DFT results

r²SCAN+D3(BJ) gives a neutral O interstitial in TiGe3O8 in P2/m (48-atom cell, from the pure elements) a formation energy E_f of 2.74 eV.

r²SCAN predicts that a neutral Ge vacancy defect (VGe) (next to 2 Ge and 2 Sn) in Sn2Ge3 (tin germanide) in I41, #80 (30-atom cell, Sn-rich growth conditions) has a formation energy E_f of 1.83 eV.

r²SCAN+SOC predicts that a neutral Hf vacancy defect (Va_Hf) (site 3 of 3) in Hf3VC2As2 in P3m1, #156 (32-atom supercell, elemental reference states) (remark: doubtful: it includes the strain energy of another functional's geometry) has a formation energy E_f of 5.02 eV.

r²SCAN gives Lu incorporated on the In sublattice (LuIn) in chalcopyrite silver indium ditelluride (substituted fraction x = 1/8) a cell parameter a of 6.557 Å, a lattice parameter c of 12.80 Å, a mean dopant–neighbour distance over the 4 closest atoms of 2.889 Å and a lattice volume change on a per-atom basis of 0.712 %.

r²SCAN gives the (010) Pb5SSe2Te2 surface in C2/m, #12 (6.6 Å slab) (remark: doubtful: the gap is so narrow that the bands may be crossed or inverted) a calculated smallest valence-to-conduction band gap at the same k-point of 0.101 eV.

GGA-PBEsol predicts that Mg2CdHgZn4Te8 in Amm2 has a me* of 0.09 mₑ.

HSE12 gives the (11-20) dilithium peroxide surface in P-6m2, #187 (9.3 Å slab) a VBM depth below vacuum of 5.25 eV.

r²SCAN gives the (001) facet of Ti2Co7 intermetallic in Fmmm, #69 (5.8 Å slab) (remark: doubtful) a work function Φ of 4.67 eV.

r²SCAN predicts that Cs4RuO4 (cesium ruthenium oxide) in C2/m, #12 has a formation energy per atom of -1.36 eV per atom.

HSE gives As incorporated on the N sublattice (AsN) (6-fold site) in Y4TaN5 (yttrium tantalum nitride) in I4, #79 (substituted fraction x = 1/20) an energy of substitution of 3.08 eV.

LDA gives tantalum mononitride in P-62m, #189 a density of states within about 0.4 eV of the Fermi energy of 0.115 states/eV per atom.

GGA-PBEsol predicts that a (110)-oriented film of Ir2CoZn intermetallic (roughly 8 Å in thickness, outermost Co sites occupied by Fe) has a density of states within about 0.2 eV of the Fermi energy of 1.020 states/eV per atom, a spin polarization near the Fermi level of -20.20 % and a max. atomic spin moment ms of 2.766 μB.

rMS-RPBEl predicts that SrCo2PAs in I4mm, #107 has a density of states within about 0.2 eV of the Fermi energy of 0.640 states/eV per atom, a spin polarization near the Fermi level of 37.63 % and a max. atomic spin moment ms of 0.373 μB.

r²SCAN predicts that neutral antisite Pt on the Ni sublattice (PtNi) in Pt2NiCu5 intermetallic in Pbam, #55 (32-atom supercell, elemental reference states) has a formation energy E_f of -0.18 eV.

HISS gives the (010) facet of Mn2Co3Al intermetallic in Cmmm, #65 (11.9 Å slab) a work function Φ of 4.17 eV.

HSE gives Pd incorporated on the Mo sublattice (PdMo) in β-molybdenum diboride in R-3m, #166 (with 25% palladium) a density of states within about 0.4 eV of the Fermi energy of 0.154 states/eV per atom.

HSE predicts that neutral antisite Si on the Ni sublattice (SiNi) (next to 8 Ni and 2 Si) in YNi11Si (yttrium nickel silicide) in C2/m, #12 (26-site supercell) has a density of states within about 0.4 eV of the Fermi energy of 0.261 states/eV per atom, a spin polarization near the Fermi level of -3.37 %, a M_tot per cell of 13.41 μB and a max. atomic spin moment ms of 1.038 μB.

r²SCAN gives a neutral Te vacancy defect (VTe) (site 3 of 3) in Ba2AlTe4 (barium aluminum telluride) in P21/m, #11 (28-site supercell) a mean radial shift ⟨Δr⟩ of the defect's first neighbours (negative if inward) of 1.013 Å and a maximum change in position of a host atom of 1.020 Å.

GGA-PBEsol predicts that Mo incorporated on the Zn sublattice (MoZn) in zinc gallium oxide in I41/amd, #141 (substituted fraction x = 1/4) (remark: doubtful: the moment doesn't fit the electron count, so bands are partly filled on this k-mesh) has a M_tot per cell of 3.387 μB and a max. atomic spin moment ms of 2.560 μB.

GGA-PBEsol gives Br substituting for F (next to 2 Cd) in Rb2MgCdF6 in P4/mmm (1 in 18) an energy of substitution of 3.09 eV.

r²SCAN predicts that Mg incorporated on the Ag sublattice (MgAg) in Y5Rh2Ag intermetallic in Fmmm, #69 (substituted fraction x = 1/4) has a cell parameter a of 10.87 Å, a lattice constant b of 10.88 Å, a lattice parameter c of 13.63 Å, a mean dopant–neighbour distance over the 10 closest atoms of 3.344 Å and a lattice volume change on a per-atom basis of 1.227 %.

GGA-PBEsol predicts that a neutral Ga vacancy (site 1 of 6) in Ga6P3As2Sb in Pm (24-atom cell, from the pure elements) (remark: doubtful) has a formation energy E_f of 3.48 eV.

BEEF-vdW predicts that a neutral Te vacancy defect (VTe) (next to 4 Bi and 2 In) in InBi3Te4 (indium bismuth telluride) in I4/mmm, #139 (40-site supercell) (remark: doubtful) has a density of states within about 0.4 eV of the Fermi energy of 0.425 states/eV per atom.

GGA-PBEsol predicts that the (010) surface of Zr2Pt2Ga in C2/c (11.2 Å film) has a density of states within about 0.2 eV of the Fermi energy of 0.814 states/eV per atom.